N12 predicts that Ni$_{4}$ZnCuAl$_{2}$ (Cmmm, no. 65) has a formation energy of -0.45 eV/atom.

MACE-MPA-0+D3(BJ) (machine-learned potential) predicts that Ga$_{3}$PAs$_{2}$ (P3m1, no. 156) (uniaxially strained by +0.5% along [0001]) has an energy relative to the unstrained cell of 0.216 meV/atom and a uniaxial stress, positive in tension of 0.630 GPa.

DFT (LDA) gives Sc$_{2}$ZrAlC (P4/mmm, no. 123) a formation energy of -0.64 eV/atom.

DFT-HSE06 predicts that Be2AsP7 (P1) has a theoretical smallest direct gap of 0.722 eV.

r2SCAN+rVV10 gives GeClBr (Pnma, no. 62) (remark: without LO-TO splitting) a highest zone-center phonon of 302 cm-1.

DFT-r2SCAN predicts that Sb$_{2}$CrO$_{2}$Te$_{3}$ (I4/mmm, no. 139) (fixed Sb$_{2}$CrO$_{2}$Se$_{3}$ cell) has a magnetic moment of 0.39 μB/atom.

DFT-PBEsol gives PdRuF6 (R-3) (-1% biaxial strain in the (0001) plane) (remark: doubtful: two programs disagree under PBEsol) a magnetic moment of 0.00 μB/atom.

PBEsol+D3(BJ) predicts that LaTeI (P4/nmm, no. 129) has a theoretical band gap of 0.46 eV.